Calculated properties

Si monovacancy in the vicinity of the Si0.75Ge0.25(110)/SiO2 interface with Si0.75Ge0.25 biaxially strained to the Si lattice parameter, in the Si0.75Ge0.25, 2.9 Å away from interface 1, site bonded to 2 germanium and 2 silicon atoms / HISS (remark: one site in one model; includes a wider rearrangement of the stack; its rebonding leaves an atom further out short of a bond; not converged with the cell's size; the same calculation in HSE06 missed its lab check) / thermodynamic charge-state transition energy (+1/0) from the valence band top of Si0.75Ge0.25: 0.02 eV / thermodynamic charge-state transition energy (0/-2) from the valence band top of Si0.75Ge0.25: 1.03 eV
interstitial H near the interface of HfO2/SiO2 on Si0.75Ge0.25(001) strained to Si, 0.6 Å into the Si0.75Ge0.25 from interface 1, the upper (001) face of Si0.75Ge0.25 against SiO2, bonded to 2 Si at charge +1, bonded to 1 Si at charge -1 / TASK (remark: one site in one model; its rebonding leaves an atom further out short of a bond; the same calculation in HSE06 missed its lab check) / thermodynamic charge-state transition energy (+1/-1) from the valence band top of Si0.75Ge0.25: 0.32 eV
B on Si's site with added H near the interface of pseudomorphic Si0.75Ge0.25 on Si(001), 7.5 angstroms inside the silicon from interface 1 / HISS (remark: one site in one model; one charge is only metastable; the passivant doesn't stay bonded at the defect; the same calculation in HSE06 missed its lab check) / thermodynamic charge-state transition energy (0/-1) from the valence band top of Si0.75Ge0.25: 2.09 eV / thermodynamic charge-state transition energy (0/-2) from the valence band top of Si0.75Ge0.25: 1.39 eV